1. AgBi6S9 (C2/m, No. 12), r²SCAN geometry, b < a < c setting: PBEsol + Boltzmann transport with a constant mean free path (remark: the same calculation in r2SCAN missed its lab check; without dispersion, so weakly bound layers or chains may lie too far apart; so anisotropic that a polycrystal's value can lie far from the mean; numerically unsure, as it hardly conducts in one direction) apparent carrier density from the size of the mean Hall coefficient at 295 K 0.0570 ×10²² cm⁻³
2. BaPdAs2 (Cmcm), r2SCAN structure, axes c < a < b: LAK + Boltzmann transport with a constant mean free path (remark: the same calculation in r2SCAN missed its lab check; may not be converged; so anisotropic that a polycrystal's value can lie far from the mean) apparent carrier density from the size of the mean Hall coefficient at 295 K 2.02 ×10²² cm⁻³, Hall mobility at 295 K per nm of mean free path 1.30 cm²/(V s)
3. LaNi4Si (Cmmm, No. 65), at the r2SCAN equilibrium geometry, lattice constants ordered c < a < b: LAK + Boltzmann transport with a constant mean free path (remark: the same calculation in r2SCAN missed its lab check) apparent carrier density from the size of the mean Hall coefficient at 295 K 4.43 ×10²² cm⁻³, Hall mobility at 295 K per nm of mean free path 1.13 cm²/(V s)
4. HfNiAl (P-62m), r2SCAN structure: PBEsol + Boltzmann transport with a constant mean free path (remark: the same calculation in r2SCAN missed its lab check; so anisotropic that a polycrystal's value can lie far from the mean) apparent carrier density from the size of the mean Hall coefficient at 295 K 0.210 ×10²² cm⁻³